First-principles data

- elementary step (CH3)3CN* + * → CH3C(CH2)(CH3)N* + H* on Mo(111): harmonic transition-state theory on r²SCAN+rVV10//rev-vdW-DF2 (remark: the same calculation in rev-vdW-DF2 missed its lab check on barriers) log₁₀ of the forward rate constant kf (s⁻¹) at 200 °C 7.2, log₁₀ of the forward rate constant kf (s⁻¹) at 300 °C 8.1, log₁₀ of the forward rate constant kf (s⁻¹) at 400 °C 8.7, common logarithm of the rate constant of the back reaction in s⁻¹ per site, at 300 °C and unit coverages 4.4
- amorphous In-Ga-Zn oxide (In:Ga:Zn = 3:1:2), O atom (bonded to 2 In and 1 Zn; 3.45 Å from the defect) at an O vacancy holding one H (charge -1; as H on metal; the missing O was bonded to 2 In and 2 Zn; nearest metals In at 1.3 Å, In at 1.7 Å, In at 2.8 Å, Zn at 3.8 Å and Ga at 3.8 Å): LAK on r²SCAN geometries (remark: such values missed their lab check; a learned potential made the glass; metals trap two of the electrons, and in HSE06 such forms are almost never as stable as charge +1) ¹⁷O quadrupole coupling constant (C_Q) 2.49 MHz
- thermal ALD of NiSi on Ni/Si-terminated NiSi(111) from NiCp(NO), then Si2Cl6, then H2, doses: 10 Pa for 2 s then 100 Pa for 10 s then 100 Pa for 10 s, with 5 s purges: a mean-field microkinetic model on optB88-vdW//rev-vdW-DF2 (worse than guessing on published processes) (remark: this model missed its lab check; the model has no sink for the precursor's carbon, so any that stays limits growth; saturation is unsure, as dense layers rebuild the surface; self-limited growth, off the film's composition, with solid SiO2 favoured) net number of Ni atoms deposited per unit area per cycle at 400 °C 1.2 atoms/nm², net number of Si atoms deposited per unit area per cycle at 400 °C 0.00 atoms/nm²
- InGaZnO4 (amorphous, low density, 5.53 g/cm³), In atom (with a share of the trapped electrons; neighbours O at 2.18, 2.20, 2.22 and 2.25 Å; nearest metal In at 2.80 Å; 2.76 Å from the defect) at interstitial H (charge -1; as a hydroxyl; nearest metals Ga at 2.4 Å, In at 2.6 Å, In at 2.8 Å, Ga at 2.8 Å and In at 2.8 Å): r2SCAN (remark: not checked against measurements; a learned potential made the glass; the structure isn't a minimum in HSE06; metals trap two of the electrons, and in HSE06 such forms are almost never as stable as charge +1; includes a lasting rearrangement of the glass; without the cell's charged background, about 0.2 eV higher per unit of positive charge; with the core hole its sign may differ) initial-state chemical shift of the In 1s binding energy from its mean in the defect-free film 0.52 eV, change in the atom's initial-state In 1s binding energy on introducing the defect 0.10 eV